Computed values

Calculations on Ti3TaMoAl (I4/mmm) with DFT (PBEsol) yield an elastic stiffness c33 of 207.1 GPa, an elastic stiffness c44 of 52.79 GPa, a ν (Hill average) of 0.356, a v_L (polycrystal) of 5.205 km/s, a transverse elastic wave velocity in the polycrystal of 2.460 km/s and a Debye temperature from elastic constants of 326.3 K. With HSEsol, we obtain for InGaAlSbP4 (Pm) (remark: doubtful: the cell and its end members may not have kept one structure) an energy relative to the composition-weighted average of InGaAl2P4 and InGaSb2P4 in their Amm2 forms of 73.46 meV atom⁻¹. With r2SCAN meta-GGA, we obtain for MgPb5ZnTe7 (R3m) a formation energy of -0.43 eV per atom. With r2SCAN meta-GGA, we obtain for Gd3GaO (P-4m2) a bulk modulus B of 85 GPa. Calculations on LaZn3Si (I4mm) with HSE06 hybrid DFT yield a frequency of the lowest Γ-point optical mode (negative values denote imaginary frequencies) of 97.48 cm^-1. Calculations on ordered Ba0.25Ca0.75S (Cmmm) with DSH yield a computed lowest direct band-gap energy E_dir of 4.022 eV. With r2SCAN meta-GGA, we obtain for MgCdTe2 (Pmc21) a mean atomic volume of 34.5 Å^3/atom. Calculations on copper(I) tetracyanoborate (P-43m) with DD-r2SCANH yield a computed lowest direct band-gap energy E_dir of 6.502 eV.